Simulation summary

A carbon dopant on an arsenic site (C_As) in ordered In0.75Al0.25As (space group P-43m) (an ordered alloy) was studied in hybrid DFT (HSE06), where its nearest-neighbour C–Al distance, charge state -1 equals 2.00 angstrom and its displacement of C from the lattice site in charge state -1 equals 0.05 angstrom.